Relaxed structures from a DFT study of the aqueous cleavage of the Ti-O bond of TiF3-OTi(OH)3 (a cluster model of TiO2) by water; 3 further explicit waters, hydrolysis

They can include metastable forms and fragments. Learned potentials proposed many of the starting structures.

The products' complex (3 F, 11 H, 8 O and 2 Ti atoms, singlet), relaxed in B3LYP-D4 in a continuum of water:
24
pbc="F F F"
O 1.475 -0.542 1.111
Ti 2.243 0.767 0.003
O 1.373 1.053 -1.644
O 3.207 2.134 0.768
O 3.628 -0.227 -0.605
Ti -2.268 -0.398 -0.725
F -2.78 -2.058 -1.331
F -1.878 0.906 0.569
F -3.711 0.48 -1.417
O -0.889 -1.551 0.48
O -3.725 -1.009 1.001
O -1.025 0.045 -1.894
O 0.536 1.991 0.701
H 2.025 -1.315 1.319
H 1.862 0.793 -2.441
H 4.162 2.031 0.911
H -0.002 -1.143 0.715
H -0.698 -2.436 0.132
H -3.401 -0.804 1.893
H -3.939 -1.956 1.019
H -0.1 0.445 -1.801
H 3.645 -1.103 -1.022
H 0.629 2.299 1.617
H -0.367 1.598 0.642

The reactants' complex (3 F, 11 H, 8 O and 2 Ti atoms, singlet), relaxed in B3LYP-D4 in a continuum of water:
24
pbc="F F F"
O -1.657 -1.271 0.482
Ti 0.058 -1.287 1.265
O 0.316 -3.09 1.481
O -0.36 -0.87 3.002
O 0.395 0.546 0.686
Ti 0.154 1.759 -0.538
F 0.663 0.682 -2.014
F 1.752 2.66 -0.507
F -0.767 3.067 0.392
O -1.818 0.916 -0.954
O 0.915 -1.695 -0.793
O -0.47 3.124 -2.29
O 2.242 -1.125 1.704
H -2.016 -2.093 0.115
H 0.869 -3.7 0.97
H -0.675 0.013 3.252
H -2.568 1.465 -0.677
H -1.892 0.052 -0.442
H 0.474 -2.418 -1.264
H 0.848 -0.906 -1.379
H -1.22 3.714 -2.11
H -0.687 2.676 -3.123
H 2.656 -0.339 1.313
H 2.788 -1.879 1.429
